MoO2Br2 + H2S → MoO(OH)(SH)Br2 (addition, gas phase) / ωB97X-D3(BJ) / distance in the product between the formerly bonded H and S atoms 2.64 Å / MBO of the broken H–S bond in the product 0.00 / r_Mo–S (new bond, product geometry) 2.37 Å / Mayer bond order of the new Mo-S bond in the product 1.09 / r_H–O (new bond, product geometry) 0.97 Å / Mayer bond order of the new H-O bond in the product 0.93